DFT results

Crystal  Case  Theory  Remark  Activation energy E$_a$ referenced to the adsorbed state [eV]  E$_{TS}$ − E(separated reactants) [eV]
methylated a-SiO$_2$ representing SiOCH, with surface densities of 2.8 nm⁻² for Si-CH$_3$ and 1.4 nm⁻² for OH  reaction O-H* + TiI4 → O-TiI3* + HI, 1.45 nm² cell  ωB97M-V//r2SCAN+rVV10  r2SCAN+rVV10 missed its lab check on barriers; one patch of a glass that a learned potential made; the slab may have a lower form  0.60  -0.08